Simulation summary

Compound	Space group	Case	Functional	Remark	Result
IrPt2S6	C2/m	sheet, 1 layer	DFT-LDA	-	DOS within ~0.2 eV of EF 0.707 states/eV per atom
TiV3 (110) surface	Cmcm, #63	9.9 Å thick	MS1	doubtful: it includes the strain energy of another functional's geometry	E_surf 2.4 J m⁻²
3R-CuInO2	-	S_O, doped with 6.25% sulfur	r2SCAN+D3(BJ)	-	calculated largest gap near EF 0.705 eV; calculated HOMO-LUMO energy gap ΔEHL 0.705 eV
Ba2Cu4Zn5	C2/m	(001) surface, 18.7 Å film	GAM	-	calculated bandgap 0.0 eV
HfMoSi4	P4/mmm, #123	-	GGA-PBEsol	-	volume 14 Å^3/atom
TiMoSi (10-10) surface	P-62m, #189	5.9 Å thick	GGA-PBEsol	-	DOS within ~0.2 eV of EF 0.994 states/eV per atom
CaTiF6	-	(001)-oriented slab, ≈8 Å thick, F → Br substitution at the outermost F sites	r²SCAN	-	EA 4.9 eV
CuMnSeTe	Cm	-	GGA-PBEsol	-	DOS within ~0.4 eV of EF 0.521 states/eV per atom; highest spin moment of any atom 3.862 μB
CaCr2O6	C2/m, #12	-	mBEEF	-	net magnetization 0.2 Bohr magnetons per atom
Rb2TlBr3	Immm, #71	-	HSE	-	formation energy -1.6 eV/atom
Mg2Zn3STe4 (11-20) surface	R3m, #160	8.6 Å thick	MS0	-	EA 3.1 eV
Zr2CoNi3Ge3	Amm2, #38	-	PET-OMat-S (machine-learned potential)	-	bulk modulus B 157 GPa
TiRu2Ni	P4/mmm, #123	-	r2SCAN+rVV10	-	DOS within ~0.4 eV of EF 0.897 states/eV per atom
Rh4Co	I4/m, #87	neutral V_Co, Co-rich limit, 30-atom supercell	HSE	doubtful: it includes the strain energy of another functional's geometry	E_f 2.2 eV
Ta5Nb2Ni6	-	(10-11)-oriented slab, thickness t ≈ 8 Å (ordered-cell indices), V substitution at the outermost Nb sites	GGA-PBEsol	-	DOS within ~0.2 eV of EF 1.234 states/eV per atom
BaSr2Bi2	P-3m1, #164	-	GGA-PBEsol	-	formation energy -0.9 eV/atom
MgSc3S	Pm-3m	-	v2-sregTM	-	DOS within ~0.4 eV of EF 0.823 states/eV per atom
SrZn3Ga9	P-1	-	WC	-	DOS within ~0.4 eV of EF 0.336 states/eV per atom
Ba2SrCa	P4mm, #99	-	HSE	-	DOS within ~0.4 eV of EF 1.111 states/eV per atom
Fe3PtNi2	Pmma	-	MACE-MPA-0 (machine-learned potential)	without LO-TO splitting	highest phonon wavenumber at q = 0 (without LO–TO splitting) 250 1/cm
Ba3WO6	C2/m, #12	As_O (3-fold site), sublattice concentration 1/24	r²SCAN	-	lattice parameter along the a axis 10.38 Å; b-axis lattice constant 6.010 Å; lattice constant c 6.572 Å; d_avg (doped site to nearest atom) 2.768 Å; change in cell volume per atom 4.897 %
HfZr2S5Te	P1	-	r2SCAN+rVV10	doubtful: it includes the strain energy of another functional's geometry	formation energy -1.7 eV/atom
MgYCu2 (110) surface	Fm-3m, #225	7.0 Å thick	HSE	-	calculated bandgap 0.0 eV
YScPd2 (110) surface	P4/mmm, #123	9.5 Å thick	MS-PBEl	-	WF 3.1 eV